crystal	space group	theory	net moment [μB per atom]
tetragonal K₂Mn₂HF₅	P4/mmm	r²SCAN+U	0.0
tetragonal GdCoGa₅	P4/mmm	DFT-r2SCAN	0.0
KCu2Te2	P63/mmc	DFT-r2SCAN	0.0
Eu2MoO4S2	I-42m	DFT-r2SCAN	0.0
hexagonal Zr₂NiAs₂	P6₃/mmc	DFT-PBE	0.0
triclinic Rb₃CoO₃Br	P1̄	r²SCAN+U	0.0
orthorhombic Na₅TlO₄	Pmmn	DFT-r2SCAN	0.0
CrMnSb	P42/mmc	DFT-r2SCAN	0.0
LiCoMoCl6	P312	r²SCAN+rVV10	0.0
tetragonal W₄FeNiB₄	P4/mnc	DFT-r2SCAN	0.0
cubic NiSiSe	P2₁3	DFT-r2SCAN	0.0
monoclinic Li₃V₅O₈	P2/m	r²SCAN+U	0.1